1. Mg2SSe in P4/mmm, -1.5% uniaxial strain along [110]: r2SCAN meta-GGA mean electron mass 0.33 electron masses
2. Zn3PbS4 in R3m, rhombohedral: DFT (PBE) mean electron mass 0.71 electron masses